First-principles data

tetragonal FeCo2Rh (I4/mmm)
functional: BLYP
remark: doubtful: it includes the strain energy of another functional's geometry
ΔE (vs. I-4m2 phase): 2.03 meV/atom

GeSb2S4 (R3m)
functional: PET-MAD-S 1.6 (machine-learned potential)
remark: doubtful: it includes the strain energy of another functional's geometry
ΔE (vs. I-4m2 phase): -61.63 meV/atom